DFT results

| crystal | space group | case | functional | remark | result |
|---|---|---|---|---|---|
| cassiterite (SnO2) | - | nitrogen on the oxygen site (N_O), N↑ − N↓ equivalent to 1 μB at q = +4 and 2 μB at q = +3, higher-lying local minimum at q = +4 | DD-r2SCAN | it has rearranged away from the named sites; the same atoms are lower as another defect; one charge is never the lowest (negative U); an unsure charge correction; one vibration describes it poorly; such barriers missed their lab check, and real ones can be far lower | height of the crossing point above the initial-state minimum in the configuration coordinate diagram, hole capture at q = +3 0.39 eV |
| monoclinic HfO2 | P2_1/c | nitrogen-nitrogen pair (N_O–N_O), at O sites with 3 Hf neighbors (average 2.08 Å) and 3 Hf neighbors (average 2.08 Å), spin moment 1 μB in the +1 charge state and 0 μB in the 0 charge state | HISS | it has rearranged away from the named sites; one charge is never the lowest (negative U); the host also self-traps holes; from an extrapolated curve; such barriers missed their lab check, and real ones can be far lower | height of the crossing point above the initial-state minimum in the configuration coordinate diagram, hole capture at q = 0 0.70 eV |
| MgO | Fm-3m | rhodium on the magnesium site (Rh_Mg), total magnetic moment 1 μB for q = +2 and 0 μB for q = +1 | r2SCAN | the carrier changes its orbital on the way; from an extrapolated curve; such barriers missed their lab check, and real ones can be far lower | height of the crossing point above the initial-state minimum in the configuration coordinate diagram, hole capture at q = +1 0.16 eV; nonradiative hole capture barrier in the Marcus approximation, charge state +1 before capture 0.16 eV |
| β-Ga2O3 | - | lead on the gallium site (Pb_Ga), 6-fold O-coordinated Ga site, mean distance 2.00 Å, total magnetic moment 0 μB for q = +1 and 1 μB for q = 0 | HISS | one charge is never the lowest (negative U); the host also self-traps holes; such barriers missed their lab check, and real ones can be far lower | height of the crossing point above the initial-state minimum in the configuration coordinate diagram, hole capture at q = 0 1.55 eV |